First-principles data

Within GGA-PBE, Sn2CSi (space group P3m1) is found to have a unit cell dimension a of 3.912 Å, a c-axis length of 6.600 Å, a crystallographic density D$_{x}$ of 5.270 g/cm3, an average nearest-neighbor distance of 2.328 Å and a separation of the closest pair of atoms of 2.225 Å.
orthorhombic SiCO$_{4}$ (space group C222$_{1}$, #20) was studied in r2SCAN meta-GGA (remark: doubtful: it includes the strain energy of another functional's geometry), where its E$_{form}$ equals -2.0 eV atom⁻¹.
lautite (CuAsS) (space group Pnma, #62) was studied in PBE+D3(BJ), where its electronic density of states near the Fermi level (within about 0.4 eV) equals 0.095 states/eV per atom.
Si substituting for As (site 2 of 2) in Ta4As3P (space group C2) (1 in 12) was studied in PET-OMAD-S (machine-learned potential), where its substitutional energy equals 0.4 eV.